Relaxed structures from a DFT study of Ga on In's site at the In core of the 30° Shockley partial in InP (F-43m)

They can include metastable forms and reference structures, such as a clean host or a free molecule. Learned potentials proposed many of the starting structures, and made any amorphous part.

The defect in the dipole's cell (GaIn287P288), relaxed in r2SCAN:
576
Lattice="22.3452 -20.4671 0.9988 21.172 20.4671 -0.9253 0 0 16.707" pbc="T T T"
P 13.006 9.793 -0.409
In 27.55 7.217 -0.258
P 27.514 9.773 -0.258
In 15.435 10.636 -0.278
In 29.911 10.636 -0.342
P 15.467 13.197 -0.251
P 17.895 6.389 -0.23
P 25.143 6.373 -0.198
In 20.315 7.228 -0.195
P 20.285 9.783 -0.208
In 22.699 10.628 -0.204
P 22.7 13.185 -0.163
In 17.891 14.046 -0.173
In 25.106 14.034 -0.199
P 17.964 16.603 -0.078
P 25.13 16.59 -0.114
In 20.387 17.47 -0.056
In 15.861 0.442 0.031
In 22.946 0.413 0.02
P 13.523 -0.481 0.138
In 28.005 -2.975 0.232
In 13.55 -3.037 0.293
P 32.964 -3.736 0.362
In 11.178 -6.571 0.485
In 32.948 -6.315 0.481
P 11.228 -4.054 0.494
P 8.739 -7.288 0.62
In 6.347 -3.008 0.739
In 35.38 -2.884 0.863
P 6.393 -0.444 0.873
In 4.058 0.469 0.995
P 42.955 -0.439 1.101
In 40.56 0.425 1.167
P 4.408 3.004 1.247
P 35.48 -0.334 1.33
In 6.859 3.835 1.305
P 6.923 6.391 1.42
In 35.902 3.852 1.535
P 9.976 -0.639 1.631
P 35.956 6.409 1.563
In 9.36 7.21 1.615
P 11.893 2.922 1.716
P 33.519 2.986 1.718
In 31.149 7.278 1.7
P 31.133 9.825 1.729
In 11.797 10.678 1.661
In 14.303 3.828 1.841
P 14.245 6.385 1.76
P 28.762 6.386 1.825
In 16.67 7.231 1.849
P 16.654 9.79 1.821
In 26.313 10.625 1.838
In 28.826 3.826 1.885
P 21.525 6.377 1.901
In 23.937 7.222 1.891
P 23.904 9.779 1.882
In 19.075 10.635 1.879
P 19.092 13.193 1.919
P 26.306 13.182 1.875
In 21.507 14.045 1.935
P 31.427 -0.367 1.992
P 19.184 2.976 1.95
P 26.427 2.969 1.953
In 21.598 3.822 1.965
P 21.566 16.603 2.029
In 23.976 17.468 2.001
P 24.183 -0.441 2.105
In 12.245 0.41 2.141
In 19.35 0.427 2.13
In 26.584 0.416 2.066
P 16.948 -0.427 2.182
P 19.53 -17.482 2.302
In 21.936 -16.617 2.252
P 22.008 -14.058 2.336
In 24.423 -13.205 2.341
In 21.996 -6.394 2.337
P 21.932 -3.838 2.26
In 17.104 -2.981 2.297
In 24.346 -2.992 2.267
In 17.187 -13.209 2.401
P 17.197 -10.651 2.427
P 24.451 -10.645 2.371
In 19.606 -9.8 2.376
In 26.872 -9.795 2.415
P 19.584 -7.242 2.357
P 26.871 -7.233 2.382
In 14.753 -6.407 2.447
P 14.71 -3.849 2.408
P 29.263 -3.804 2.353
In 31.684 -2.897 2.394
Ga 33.519 0.686 2.353
In 29.295 -6.369 2.456
In 9.964 -3.105 2.477
P 31.729 -10.682 2.558
In 12.376 -9.824 2.567
P 12.358 -7.273 2.609
P 34.165 -7.214 2.595
In 7.535 -6.44 2.717
In 36.596 -6.385 2.819
P 7.56 -3.887 2.777
In 7.825 0.429 2.804
P 36.654 -3.823 2.908
In 39.103 -3.003 3.015
P 2.97 -0.438 3.102
P 39.347 -0.453 3.229
In 0.58 0.436 3.162
In 36.953 0.381 3.342
P 8.135 2.93 3.377
P 37.103 2.96 3.583
In 10.593 3.727 3.743
P 10.585 6.311 3.725
In 34.773 7.263 3.666
In 32.382 3.961 3.791
P 32.349 6.492 3.785
In 13.002 7.217 3.831
P 13.006 9.79 3.769
In 29.928 10.651 3.83
P 17.888 6.376 3.949
In 27.557 7.235 3.915
P 27.525 9.792 3.917
In 15.431 10.645 3.898
P 15.452 13.209 3.923
P 15.527 2.971 3.967
P 30.029 2.974 3.963
In 17.954 3.819 4.024
In 25.218 3.822 4.034
P 25.152 6.379 3.977
In 20.308 7.223 3.984
P 20.286 9.782 3.968
In 22.701 10.633 3.974
P 22.715 13.193 4.013
In 17.879 14.046 4.008
In 25.125 14.05 3.978
In 30.152 0.399 4.086
P 22.816 2.971 4.06
P 17.941 16.604 4.111
P 25.19 16.613 4.061
In 20.362 17.466 4.126
P 20.586 -0.437 4.204
P 27.76 -0.446 4.182
In 15.662 0.426 4.233
In 22.982 0.419 4.185
P 23.13 -17.473 4.338
In 25.55 -16.611 4.342
In 20.723 -2.989 4.343
In 18.319 -16.627 4.399
P 25.629 -14.053 4.434
In 20.796 -13.208 4.43
P 23.213 -7.24 4.433
In 18.379 -6.396 4.448
P 18.32 -3.841 4.378
P 25.573 -3.842 4.374
In 27.993 -2.988 4.414
P 13.222 -0.436 4.367
P 18.389 -14.065 4.475
In 28.054 -13.206 4.499
P 20.815 -10.648 4.462
P 28.093 -10.643 4.515
In 16.002 -9.803 4.526
In 23.229 -9.798 4.455
P 15.977 -7.251 4.518
In 25.633 -6.397 4.459
P 32.999 -3.726 4.537
In 13.477 -2.988 4.474
P 13.602 -10.661 4.622
In 30.52 -9.79 4.625
P 30.537 -7.216 4.564
In 11.115 -6.363 4.671
In 32.956 -6.308 4.654
P 11.059 -3.77 4.688
P 8.734 -7.262 4.796
In 6.434 -3.001 4.907
In 35.462 -2.969 5.019
P 6.737 -0.44 4.997
In 33.611 0.655 5.028
In 4.291 0.428 5.137
P 42.87 -0.44 5.289
In 40.476 0.428 5.366
P 4.445 2.982 5.412
P 35.834 -0.472 5.474
In 6.883 3.818 5.462
P 6.933 6.38 5.582
In 35.947 3.897 5.679
P 35.978 6.445 5.743
P 33.568 3.085 5.848
In 9.364 7.209 5.783
In 11.795 10.678 5.836
P 11.841 2.887 5.924
P 14.23 6.362 5.942
In 31.146 7.281 5.894
P 31.132 9.828 5.909
In 14.274 3.797 6.03
In 28.812 3.834 6.03
P 28.758 6.392 5.998
In 16.657 7.22 6.023
P 16.648 9.782 5.993
In 26.311 10.619 6.015
P 19.191 2.976 6.124
P 26.418 2.97 6.127
In 21.604 3.821 6.141
P 21.527 6.377 6.077
In 23.939 7.22 6.065
P 23.903 9.777 6.058
In 19.071 10.629 6.054
P 19.093 13.188 6.09
P 26.299 13.174 6.059
In 21.508 14.045 6.106
P 31.501 -0.371 6.157
P 21.572 16.604 6.193
In 23.982 17.477 6.158
P 16.97 -0.437 6.279
P 24.162 -0.443 6.294
In 19.366 0.426 6.265
In 26.557 0.416 6.26
In 21.921 -16.616 6.431
P 21.93 -3.837 6.446
In 24.344 -2.993 6.447
P 19.512 -17.481 6.478
P 22 -14.057 6.513
In 24.414 -13.199 6.519
P 24.448 -10.64 6.546
P 19.585 -7.236 6.541
In 21.997 -6.393 6.518
P 14.711 -3.859 6.533
P 29.268 -3.81 6.525
In 17.103 -2.989 6.453
In 17.207 -13.19 6.577
P 17.205 -10.635 6.612
In 19.613 -9.792 6.556
In 26.87 -9.794 6.594
P 26.87 -7.233 6.559
In 14.759 -6.414 6.604
In 29.295 -6.373 6.633
In 31.69 -2.895 6.558
In 12.103 0.402 6.563
P 31.729 -10.683 6.731
In 12.376 -9.829 6.703
P 12.361 -7.28 6.698
P 34.162 -7.215 6.772
In 7.528 -6.455 6.906
In 9.927 -3.104 6.917
In 36.595 -6.399 7.016
P 7.528 -3.907 6.998
P 36.647 -3.843 7.129
In 39.083 -2.99 7.208
P 3 -0.427 7.189
In 7.68 0.446 7.232
In 0.601 0.436 7.277
P 39.296 -0.437 7.46
In 36.901 0.459 7.601
P 8.09 2.966 7.58
P 9.931 -0.63 7.742
P 37.095 3.012 7.764
In 34.762 7.279 7.843
In 10.56 3.746 7.94
In 32.371 3.888 7.942
P 10.575 6.325 7.904
P 13.006 9.792 7.945
P 32.358 6.445 7.957
In 12.996 7.22 8.008
In 29.913 10.634 8.01
P 15.556 2.976 8.14
P 30.001 3 8.123
P 17.895 6.391 8.124
In 27.551 7.217 8.097
P 20.284 9.784 8.146
P 27.515 9.774 8.096
In 15.434 10.634 8.077
P 15.466 13.195 8.104
In 30.196 0.453 8.189
P 22.813 2.967 8.241
In 17.97 3.838 8.195
In 25.219 3.817 8.215
P 25.145 6.372 8.156
In 20.315 7.229 8.16
In 22.698 10.629 8.151
P 22.698 13.186 8.192
In 17.889 14.045 8.181
In 25.105 14.035 8.156
P 25.129 16.591 8.241
P 27.799 -0.433 8.334
P 17.962 16.603 8.278
In 20.385 17.47 8.299
P 20.541 -0.432 8.389
In 15.862 0.442 8.386
In 22.948 0.413 8.37
P 23.137 -17.475 8.503
In 25.559 -16.615 8.5
P 25.582 -3.837 8.548
In 20.705 -2.984 8.52
P 13.524 -0.48 8.492
In 18.327 -16.619 8.584
P 25.632 -14.058 8.599
In 20.8 -13.205 8.611
P 20.82 -10.646 8.64
In 23.233 -9.797 8.635
P 23.218 -7.239 8.61
In 18.365 -6.39 8.627
In 25.637 -6.393 8.634
P 18.297 -3.832 8.557
In 13.55 -3.037 8.646
In 28.002 -2.977 8.582
P 18.393 -14.059 8.655
In 28.06 -13.221 8.666
P 28.092 -10.656 8.689
In 15.986 -9.796 8.705
P 15.957 -7.238 8.7
P 30.531 -7.227 8.741
P 32.976 -3.738 8.715
P 13.576 -10.63 8.801
In 30.518 -9.8 8.801
In 11.179 -6.571 8.838
In 32.95 -6.317 8.832
P 11.228 -4.054 8.848
P 8.74 -7.29 8.973
In 6.346 -3.009 9.094
In 35.415 -2.927 9.204
P 6.39 -0.444 9.228
In 4.054 0.468 9.35
P 42.955 -0.438 9.455
In 40.558 0.425 9.521
P 35.622 -0.396 9.638
P 4.406 3.002 9.601
In 6.857 3.833 9.659
P 6.921 6.39 9.774
In 35.925 3.885 9.877
P 35.97 6.437 9.914
P 9.976 -0.64 9.985
P 33.521 3.124 10.041
In 9.359 7.208 9.968
In 11.795 10.676 10.015
P 11.893 2.922 10.07
P 14.244 6.385 10.114
In 31.151 7.277 10.053
P 31.134 9.825 10.083
In 14.303 3.828 10.195
In 28.83 3.822 10.238
P 28.765 6.383 10.178
In 16.669 7.233 10.203
In 23.939 7.221 10.246
P 16.652 9.791 10.178
P 23.906 9.778 10.235
In 19.073 10.636 10.233
In 26.314 10.624 10.192
P 26.307 13.181 10.229
P 31.266 -0.453 10.321
P 19.185 2.976 10.304
P 26.43 2.968 10.307
In 21.6 3.821 10.32
P 21.526 6.376 10.255
P 19.089 13.194 10.275
In 21.504 14.046 10.29
In 26.584 0.414 10.416
P 21.562 16.605 10.386
In 23.974 17.469 10.356
P 16.951 -0.426 10.536
P 24.182 -0.441 10.457
In 12.245 0.41 10.495
In 19.354 0.427 10.485
In 21.933 -16.62 10.606
P 21.931 -3.837 10.613
In 24.345 -2.992 10.619
P 19.526 -17.483 10.654
P 22.005 -14.062 10.69
In 24.421 -13.211 10.695
P 24.446 -10.652 10.724
In 19.611 -9.794 10.729
P 19.585 -7.238 10.71
P 26.857 -7.248 10.735
In 21.997 -6.392 10.69
P 29.234 -3.838 10.705
In 17.105 -2.98 10.651
In 31.654 -2.95 10.74
In 33.51 0.657 10.683
In 17.2 -13.194 10.753
P 17.203 -10.639 10.781
In 26.866 -9.807 10.768
In 14.754 -6.406 10.801
In 29.279 -6.395 10.809
P 14.711 -3.848 10.761
In 9.964 -3.106 10.831
P 31.727 -10.684 10.912
In 12.377 -9.823 10.922
P 34.163 -7.216 10.95
P 12.359 -7.271 10.963
In 7.536 -6.443 11.071
P 7.561 -3.89 11.13
In 36.597 -6.396 11.181
In 7.824 0.429 11.157
P 36.655 -3.838 11.277
In 39.102 -3.007 11.374
P 2.965 -0.438 11.458
In 0.572 0.435 11.521
P 39.367 -0.459 11.596
In 36.978 0.374 11.712
P 8.135 2.93 11.731
P 37.096 2.958 11.93
In 34.776 7.265 12.021
In 10.592 3.727 12.097
P 10.585 6.311 12.079
P 32.347 6.51 12.149
P 13.005 9.791 12.124
In 32.38 3.981 12.159
In 13.001 7.217 12.185
In 29.932 10.644 12.188
P 15.527 2.971 12.32
P 30.036 2.965 12.315
P 17.888 6.376 12.302
P 25.155 6.377 12.331
In 20.308 7.223 12.337
In 27.562 7.232 12.27
P 20.287 9.781 12.321
P 27.527 9.789 12.272
In 15.429 10.645 12.256
In 22.702 10.633 12.327
P 15.45 13.209 12.288
In 25.125 14.05 12.331
P 22.819 2.969 12.415
In 17.955 3.818 12.377
In 25.224 3.819 12.39
P 22.715 13.193 12.366
In 17.877 14.046 12.366
P 25.191 16.613 12.414
P 27.735 -0.453 12.546
In 22.989 0.418 12.543
In 30.124 0.386 12.452
P 17.937 16.604 12.473
In 20.358 17.467 12.483
P 20.592 -0.436 12.559
In 15.663 0.425 12.587
P 23.126 -17.475 12.694
In 25.547 -16.613 12.696
P 18.322 -3.84 12.732
P 25.565 -3.847 12.728
In 20.724 -2.988 12.698
P 13.223 -0.436 12.721
In 18.315 -16.63 12.753
P 18.389 -14.067 12.829
P 25.627 -14.056 12.788
In 20.796 -13.21 12.784
P 20.813 -10.65 12.816
In 23.227 -9.801 12.809
P 23.209 -7.243 12.787
In 18.381 -6.395 12.802
In 25.628 -6.402 12.813
In 13.477 -2.988 12.828
In 27.984 -2.995 12.767
In 28.052 -13.209 12.854
P 28.091 -10.647 12.869
In 16.003 -9.801 12.881
P 15.978 -7.248 12.872
P 30.533 -7.223 12.917
P 32.989 -3.729 12.89
P 13.604 -10.658 12.977
In 30.519 -9.795 12.98
In 11.116 -6.364 13.026
In 32.952 -6.311 13.009
P 11.059 -3.771 13.042
P 8.736 -7.267 13.151
In 6.434 -3.001 13.26
In 35.453 -2.969 13.379
P 6.736 -0.441 13.35
In 4.29 0.427 13.49
In 33.593 0.647 13.48
P 42.864 -0.44 13.653
In 40.468 0.426 13.742
P 35.837 -0.473 13.846
P 4.445 2.982 13.766
In 6.883 3.818 13.816
P 6.933 6.381 13.937
In 35.95 3.89 14.037
P 35.978 6.439 14.097
In 9.364 7.21 14.137
P 33.564 3.096 14.217
In 11.795 10.68 14.191
P 11.841 2.887 14.277
P 14.23 6.362 14.296
In 31.15 7.274 14.267
P 16.649 9.78 14.348
P 31.133 9.822 14.271
In 14.274 3.797 14.383
In 28.822 3.827 14.385
P 21.528 6.376 14.429
P 28.76 6.386 14.355
In 16.658 7.219 14.377
In 23.94 7.219 14.417
P 23.903 9.776 14.411
In 19.072 10.628 14.407
In 26.312 10.618 14.368
P 19.095 13.187 14.444
P 26.3 13.173 14.411
P 31.469 -0.382 14.528
P 19.191 2.975 14.477
P 26.424 2.968 14.484
In 21.604 3.821 14.494
In 21.509 14.044 14.459
P 21.573 16.603 14.547
In 23.983 17.477 14.511
P 16.971 -0.437 14.632
In 19.367 0.425 14.618
In 26.564 0.415 14.633
P 24.167 -0.443 14.657
P 19.505 -17.482 14.836
In 21.916 -16.618 14.787
P 21.93 -3.838 14.801
In 17.104 -2.99 14.807
In 24.344 -2.993 14.803
P 21.997 -14.059 14.868
In 17.206 -13.192 14.93
In 24.412 -13.2 14.873
P 24.446 -10.642 14.901
In 19.612 -9.793 14.91
In 26.868 -9.797 14.948
P 19.584 -7.237 14.896
P 26.866 -7.236 14.912
In 21.996 -6.393 14.873
P 14.711 -3.859 14.888
P 29.258 -3.816 14.878
In 31.678 -2.904 14.913
In 12.104 0.403 14.916
P 17.204 -10.637 14.966
In 14.759 -6.415 14.959
In 29.29 -6.377 14.984
P 31.729 -10.682 15.087
In 12.376 -9.832 15.059
P 12.361 -7.282 15.053
P 34.16 -7.212 15.128
In 7.529 -6.456 15.258
In 9.927 -3.104 15.271
In 36.59 -6.385 15.377
P 7.529 -3.908 15.351
P 36.63 -3.824 15.501
P 3.002 -0.427 15.544
In 39.073 -2.987 15.567
In 0.605 0.436 15.633
In 7.681 0.446 15.584
P 39.266 -0.433 15.834
P 8.091 2.966 15.933
In 36.857 0.453 15.999
P 9.932 -0.63 16.095
P 37.088 3.006 16.127
In 34.761 7.27 16.199
In 10.561 3.746 16.293
In 32.386 3.854 16.337
P 10.576 6.325 16.258
P 32.363 6.418 16.328
In 12.997 7.22 16.361
P 15.556 2.976 16.493
P 30.003 2.997 16.485
In 17.969 3.837 16.548
In 30.227 0.453 16.591
P 22.812 2.967 16.594
In 25.219 3.817 16.568
P 20.54 -0.433 16.744
P 27.823 -0.43 16.708
P 23.138 -17.475 16.857
In 18.321 -16.623 16.943
In 25.56 -16.614 16.853
P 18.297 -3.834 16.911
P 25.585 -3.835 16.904
In 20.705 -2.985 16.875
P 18.389 -14.062 17.01
P 25.632 -14.056 16.953
In 20.796 -13.207 16.966
In 28.06 -13.219 17.02
P 28.093 -10.654 17.043
P 20.819 -10.648 16.994
In 23.233 -9.797 16.989
P 23.22 -7.239 16.965
In 18.364 -6.392 16.981
In 25.639 -6.391 16.99
In 15.985 -9.8 17.059
P 15.956 -7.242 17.054
P 30.53 -7.223 17.094
P 13.575 -10.638 17.156
In 30.518 -9.797 17.156
